{"formula": "RuO4 adsorbate on the Al termination of RuAl(100) with an existing CH3 adlayer (2.8 CH3 nm⁻²)", "case": "surface cell area 1.07 nm²", "xc": "rev-vdW-DF2", "remark": "the surface itself rearranges", "shortest bond from adsorbate Ru to surface Al [Å]": 2.45, "shortest bond from adsorbate Ru to surface Ru [Å]": 2.74, "shortest bond from adsorbate O to surface Al [Å]": 1.82, "Ru-O bond length within the adsorbate [Å]": 2.10}